BaNb2O6 (space group Pmma), -0.8% (010) biaxial strain
functional: EV93
harmonic mean of the directional hole effective masses: 2.242 mₑ